First-principles data

Q: What does HISS give for the N_O defect in amorphous InGaZnO₄ with a low mass density of 4.75 g cm⁻³ (at an O site originally bonded to Zn at 2.06 Å, In at 2.07 Å, In at 2.09 Å) (remark: a learned potential made the glass; not checked against measurements, and a related check on crystals missed; one site in one model)?
A: The V_O filling energy per ½N₂ (charge 0 vacant, -1 occupied, ε_F at the CBM, negative if energy is released) is 0.86 eV and the V_O filling energy per ½N₂ (charge +2 vacant, -1 occupied, ε_F at the CBM, negative if energy is released) is -0.88 eV.

Q: What does GGA-PBEsol give for the band of the rock of SiH2 bonded to two Ge (one mode per cell) at the reacting site after the step SiH2(g) → SiH2* (at the two atoms of one dimer (bare Ge and bare Ge)) on bare Si(001)-2×1 (2.4 nm² cell) (remark: the product may have lower forms)?
A: The harmonic wavenumber is 361 cm⁻¹.